DFT (r2SCAN) predicts that the (110) face of molybdenum manganese boride Mo2MnB2 (#127) (top layer Mo, then 2 Mn) has a work function Φ of 4.6 eV.
hybrid DFT (HSE06) predicts that the B–Sc complex (B_Al–Sc_Al) in w-AlN has a binding energy of the complex (B_Al• + Sc_Al× ⇌ (B_Al-Sc_Al)•, energy released on pairing) of 0.42 eV, a binding energy of the complex (B_Al× + Sc_Al× ⇌ (B_Al-Sc_Al)×, energy released on pairing) of 0.13 eV and a binding energy of the complex (B_Al× + Sc_Al× + e⁻ ⇌ (B_Al-Sc_Al)′, energy released on pairing) of 0.20 eV.
HSE06 on a learned potential's paths predicts that B migration by the vacancy mechanism in alpha-B (R-3m) (path: the easiest) has an Em of 1.71 eV.
hybrid DFT (HSE06) predicts that a Sn-on-Zn antisite (Sn_Zn) in chalcopyrite ZnSnN2 (remark: further charges may be stable) has a transition level ε(2+/+) measured from the VBM of 1.14 eV, a transition level ε(2+/+) measured down from the CBM of 0.03 eV, a transition level ε(+/0) measured from the VBM of 1.17 eV and a transition level ε(+/0) measured down from the CBM of 0.00 eV.
DFT (r2SCAN) predicts that tantalum dissolved at low concentration in intermetallic Cu3Ag (#123) (remark: it replaces Cu) has an enthalpy of solution at saturation of 1.05 eV and a volume change of 7.8 Å³ per solute atom.
DFT (r2SCAN) gives the (010) face of strontium chromium nitride Sr2CrN3 (#2) (top layer Sr, then N) (remark: The ionisation energy lies outside the usual range, so it may be wrong) a lowest empty surface level below the bottom of the conduction band of 0.57 eV and an average surface stress (fxx + fyy)/2 (positive in tension) of 1.7 N/m.
DFT (r2SCAN) gives the tantalum chromium phosphide TaCrP (#62) a magnetic moment of 0.6 Bohr magnetons per atom.
r2SCAN with HSE06 band edges predicts that Ti on the Nb site (Ti_Nb) in monoclinic AlNbO4 has a no-phonon line energy for electron trapping by the defect in charge state 0 of 3.74 eV, a Franck-Condon shift dFC for capture of an electron by a center of charge 0 of 1.38 eV, an average phonon energy for electron capture in charge state 0 of 67 meV, a lower bound to the Huang-Rhys S factor for electron capture at a centre in charge state 0 of 20.5, a classical electron capture barrier for charge state 0 of 1.00 eV and an emission peak energy for radiative electron capture in charge state 0 of 2.36 eV.
hybrid DFT (HSE06) predicts that C on Ga's site next to In on Ga's site in wurtzite GaN (P63mc) has a net spin moment at charge +2 of 1 μB, a net spin moment at charge +1 of 0 μB and a net spin moment at charge 0 of 1 μB.
r2SCAN+rVV10 with HSE06 band edges predicts that Zr on the Sc site (Zr_Sc) in Sc2TeSe2 (#71) (growth conditions giving the lowest defect formation energy) has an E_form at the VBM (q = +1) of -0.62 eV, an E_form at the VBM (q = 0) of 0.47 eV and an E_form at the VBM (q = -1) of 2.28 eV.
r2SCAN with HSE06 band edges predicts that an Al vacancy (V_Al) in indium aluminum oxide InAlO3 (#194) (growth conditions giving the lowest defect formation energy) (remark: further charges may be stable) has a defect formation energy E^f for a mid-gap Fermi level of 4.87 eV.
r2SCAN with HSE06 band edges gives O vacancy in Mg3(BO3)2 (Pnnm) (site 8h at 0.2 0.7 0.36) a number of unpaired electrons (q = +2) of 0.00, a number of unpaired electrons (q = 0) of 0.00, a number of unpaired electrons (q = -1) of 1 and a number of unpaired electrons (q = -2) of 0.00.
DFT (r2SCAN) predicts that the Si–Si complex (Si_C–Si_C) in 4H-SiC has a transition level ε(2+/+) measured from the VBM of 0.35 eV and a transition level ε(+/0) measured from the VBM of 0.79 eV.
DFT (r2SCAN) gives the F–W complex (F_O–W_In) in indium gallium zinc oxide InGaZnO4 (#10) (alloy in an ordered configuration) (remark: F_O–W_In(+4) may not be converged) a transition level ε(4+/3+) measured from the VBM of 0.90 eV.
hybrid DFT (HSE06) gives Mn_i migration in rutile SnO2 (#136) (+3 charge state, unpaired electrons: 4) a ΔEm ([0 0 1] direction) of 0.64 eV.
DFT (r2SCAN) predicts that the (10-11) face of strontium iridium phosphide SrIr2P2 (#154) (top layer P, then Ir and, on the other side, top layer SrIr, then P) has an average surface energy of 1.40 J/m^2 and a mean direction-averaged surface stress (tensile positive) of 0.5 N/m.